Compound; Space group; Case; Functional; Remark; Density of states within about 0.4 eV of the Fermi energy [states/eV per atom]
Sc₃N₂ (scandium nitride); #164; neutral hydrogen at an interstitial site (Hᵢ), calculated in a cell of 35 atoms; PBEsol; -; 0.384
intermetallic V₃RuRh₄; #38; -; r²SCAN+rVV10; doubtful: the cells may be in different spin or electronic states, so their differences needn't come from the stated change; 0.963